DFT results

When CGa$_3$N$_2$PSi [Pm] is calculated with WC (remark: doubtful: it includes the strain energy of another functional's geometry), the enthalpy of mixing ΔH$_{mix}$ from the Pm end members Ga$_3$SiCN$_3$ and Ga$_3$SiCP$_3$ is 139.0 meV per atom.